{"compound": "amorphous In-Ga-Zn oxide (In:Ga:Zn = 1:1:4)", "system": "O atom (bonded to 2 Ga and 1 Zn; 3.82 Å from the defect) at an O vacancy holding one H (charge -1; as H on metal; the missing O was bonded to 1 In and 3 Zn; nearest metals Ga at 1.5 Å, In at 1.8 Å, Zn at 2.5 Å, Zn at 2.6 Å and Zn at 3.3 Å)", "method": "HSE06 on r2SCAN geometries", "remark": "such values missed their lab check; a learned potential made the glass; metals trap two of the electrons, and in HSE06 such forms are almost never as stable as charge +1", "¹⁷O quadrupole coupling C_Q (eQV_zz/h) [MHz]": 5.65}
{"compound": "non-crystalline InGaZnO4 formed by cooling at 270 kelvin per picosecond", "system": "O atom (bonded to 1 In, 1 Ga and 2 Zn at 1.93 to 2.11 Å), quenched sample no. 1, free of defects", "method": "r2SCAN", "remark": "such values missed their lab check; a learned potential made the glass", "¹⁷O quadrupole coupling C_Q (eQV_zz/h) [MHz]": -1.86, "asymmetry parameter η of the electric field gradient tensor": 0.57}
{"compound": "In-Ga-Zn oxide (amorphous, 1:3:2 metal atomic ratio)", "system": "O atom (bonded to 1 In and 2 Ga; 3.44 Å from the defect) at interstitial H (charge +1; as a hydroxyl; nearest metals Ga at 2.5 Å, Zn at 2.7 Å, In at 2.8 Å, Ga at 3.4 Å and Ga at 3.4 Å)", "method": "r2SCAN", "remark": "such values missed their lab check; a learned potential made the glass", "¹⁷O quadrupole coupling C_Q (eQV_zz/h) [MHz]": 2.70, "asymmetry parameter η of the electric field gradient tensor": 0.73}
{"compound": "In-Ga-Zn oxide (amorphous, 1:1:2 metal atomic ratio)", "system": "O atom (bonded to 1 In, 1 Ga and 2 Zn at 1.87 to 2.25 Å), quenched sample no. 6, free of defects", "method": "r2SCAN with semicore states", "remark": "such values missed their lab check; a learned potential made the glass", "¹⁷O quadrupole coupling C_Q (eQV_zz/h) [MHz]": -2.84}
{"compound": "In-Ga-Zn oxide (amorphous, 2:1:2 metal atomic ratio)", "system": "O atom (bonded to 2 In, 1 Ga and 1 Zn; 3.78 Å from the defect) at an O vacancy holding two H (charge +2; as one H on metal and a hydroxyl; the missing O was bonded to 1 In, 1 Ga and 2 Zn; nearest metals Zn at 1.8 Å, Zn at 2.0 Å, Ga at 2.2 Å, In at 2.9 Å and Zn at 3.3 Å)", "method": "r2SCAN", "remark": "such values missed their lab check; a learned potential made the glass; the sign means little, as η is near 1", "¹⁷O quadrupole coupling C_Q (eQV_zz/h) [MHz]": -3.20, "asymmetry parameter η of the electric field gradient tensor": 0.94}
{"compound": "a-InGaO (In:Ga = 1:5)", "system": "O atom (bonded to 1 In and 2 Ga; 2.74 Å from the defect) at an O vacancy (charge 0; the missing O was bonded to 3 Ga; nearest metals Ga at 1.4 Å, Ga at 1.5 Å, Ga at 2.3 Å, Ga at 2.7 Å and Ga at 3.4 Å)", "method": "r2SCAN", "remark": "such values missed their lab check; a learned potential made the glass; includes a lasting rearrangement of the glass", "¹⁷O quadrupole coupling C_Q (eQV_zz/h) [MHz]": 5.35, "asymmetry parameter η of the electric field gradient tensor": 0.46}
{"compound": "In-Ga-Zn oxide (amorphous, 3:1:2 metal atomic ratio)", "system": "O atom (bonded to 2 In and 1 Zn; 3.01 Å from the defect) at an O vacancy holding two H (charge +2; as one H on metal and a hydroxyl; the missing O was bonded to 2 In, 1 Ga and 1 Zn; nearest metals In at 2.0 Å, In at 2.2 Å, Ga at 2.2 Å, Zn at 2.9 Å and Ga at 3.4 Å)", "method": "r2SCAN", "remark": "such values missed their lab check; a learned potential made the glass", "¹⁷O quadrupole coupling C_Q (eQV_zz/h) [MHz]": 4.76, "asymmetry parameter η of the electric field gradient tensor": 0.65}
{"compound": "In-Ga-Zn oxide (amorphous, 5:1:6 metal atomic ratio)", "system": "O atom (bonded to 4 Zn at 1.91 to 2.11 Å), quenched sample no. 4, free of defects", "method": "r2SCAN with semicore states", "remark": "such values missed their lab check; a learned potential made the glass", "¹⁷O quadrupole coupling C_Q (eQV_zz/h) [MHz]": -1.98}